tetragonal Zn6YSb in P4/mmm, no. 123 by MACE-MPA-0 (machine-learned potential) (remark: without LO-TO splitting) => highest zone-center phonon frequency 173 cm⁻¹
monoclinic Na2SiN2 in C2/m, no. 12, on the lattice of Na2CN2 by GAM (remark: without LO-TO splitting) => highest zone-center phonon frequency 1366 cm⁻¹
Sn2GeSi9 in P3m1, +2.4% uniaxial strain along [0001] by r²SCAN (remark: without LO-TO splitting) => highest zone-center phonon frequency 469 cm⁻¹
rhombohedral ordered Mg0.5Zn0.5Se in R3m, no. 160, -1.5% biaxial strain in the (0001) plane by GGA-PBEsol (remark: without LO-TO splitting) => highest zone-center phonon frequency 302 cm⁻¹
ZrRh2Cu in Fm-3m by HSE (remark: without LO-TO splitting) => highest zone-center phonon frequency 179 cm⁻¹
rhombohedral magnesium telluride (MgTe) in R-3m, no. 166, +1% biaxial strain in the (0001) plane, other dimensions held by r²SCAN+D3(BJ) (remark: without LO-TO splitting) => highest zone-center phonon frequency 253 cm⁻¹
trigonal Zr3S5Te in P3m1, no. 156 by HSE06+D3(BJ) (remark: without LO-TO splitting) => highest zone-center phonon frequency 363 cm⁻¹
rhombohedral ordered In0.4Al0.6As0.6P0.4 in R3m, no. 160 by PET-OMat-S (machine-learned potential) (remark: without LO-TO splitting) => highest zone-center phonon frequency 436 cm⁻¹
trigonal Sr2SeI2 in P-3m1, no. 164 by vdW-DF2 (remark: without LO-TO splitting) => highest zone-center phonon frequency 155 cm⁻¹
orthorhombic PbCu2S2Se in Imm2, no. 44 by GGA-PBEsol (remark: without LO-TO splitting) => highest zone-center phonon frequency 298 cm⁻¹
Ti2TaNbCu8 in C2/m, +2% biaxial strain in the (010) plane by r²SCAN (remark: without LO-TO splitting) => highest zone-center phonon frequency 307 cm⁻¹
hexagonal Pd2Ge in P-62m by SevenNet-l3i5 (machine-learned potential) (remark: without LO-TO splitting) => highest zone-center phonon frequency 212 cm⁻¹
monoclinic InLu3C2F4 in Cm, no. 8 by PET-MAD-S 1.6 (machine-learned potential) (remark: without LO-TO splitting) => highest zone-center phonon frequency 602 cm⁻¹
cubic ZnLa2Si in Fm-3m, no. 225 by optB88-vdW (remark: without LO-TO splitting) => highest zone-center phonon frequency 202 cm⁻¹
V2AlC MAX phase in P63/mmc, -3% uniaxial strain along [11-20] by optB88-vdW (remark: without LO-TO splitting) => highest zone-center phonon frequency 711 cm⁻¹
Be2CdZnTe4 in P3m1 by GGA-PBEsol (remark: without LO-TO splitting) => highest zone-center phonon frequency 481 cm⁻¹
orthorhombic SnNb2 in Cmmm, no. 65 by HISS+SOC (remark: without LO-TO splitting) => highest zone-center phonon frequency 264 cm⁻¹
MgVO3 in Cmcm, -3% uniaxial strain along [001] by PET-OMat-S+D3(BJ) (machine-learned potential) (remark: without LO-TO splitting) => highest zone-center phonon frequency 963 cm⁻¹
Bi2Ti4O11 in C2/m, +2% biaxial strain in the (001) plane by PET-OMat-S (machine-learned potential) (remark: without LO-TO splitting) => highest zone-center phonon frequency 845 cm⁻¹
monoclinic La10PN in P2/m, no. 10 by GGA-PBEsol (remark: without LO-TO splitting) => highest zone-center phonon frequency 335 cm⁻¹
Co4N in Pm-3m by r²SCAN (remark: without LO-TO splitting) => highest zone-center phonon frequency 660 cm⁻¹
rhombohedral ordered Sn0.3Ge0.7 in R3m, no. 160 by PET-OMAD-S (machine-learned potential) (remark: without LO-TO splitting) => highest zone-center phonon frequency 265 cm⁻¹
tetragonal Fe3MoSi2 in P4/mmm, no. 123, +1.6% uniaxial strain along [001] by GGA-PBEsol (remark: without LO-TO splitting) => highest zone-center phonon frequency 424 cm⁻¹
arsenopyrite-type iridium pernitride, -0.75% uniaxial strain along [100] by PET-OMat-S (machine-learned potential) (remark: without LO-TO splitting) => highest zone-center phonon frequency 853 cm⁻¹
LaAuZn2Si in Imm2 by GGA-PBEsol (remark: without LO-TO splitting) => highest zone-center phonon frequency 316 cm⁻¹
trigonal InGa3PBi3 in P3m1, no. 156 by HSE (remark: without LO-TO splitting) => highest zone-center phonon frequency 309 cm⁻¹
tetragonal HfCdSb in P4/nmm, no. 129 by GGA-PBEsol (remark: without LO-TO splitting) => highest zone-center phonon frequency 174 cm⁻¹
cubic ordered Zn0.75Cd0.25S in P-43m, no. 215 by r²SCAN (remark: without LO-TO splitting) => highest zone-center phonon frequency 324 cm⁻¹
RbMgCl3 in Pm-3m, +1% biaxial strain in the (110) plane by r²SCAN (remark: without LO-TO splitting) => highest zone-center phonon frequency 265 cm⁻¹
rhombohedral ordered In0.2Al0.8P0.8As0.2 in R3m, no. 160 by r²SCAN (remark: without LO-TO splitting) => highest zone-center phonon frequency 471 cm⁻¹
orthorhombic Al2TaHf in Cmmm, no. 65 by SevenNet-0 (machine-learned potential) (remark: doubtful: it relaxed to a cell whose proportions differ from the given one's by over 8%; without LO-TO splitting) => highest zone-center phonon frequency 312 cm⁻¹
Sr2ZnGe3 in Cm by PET-OMat-S (machine-learned potential) (remark: without LO-TO splitting) => highest zone-center phonon frequency 202 cm⁻¹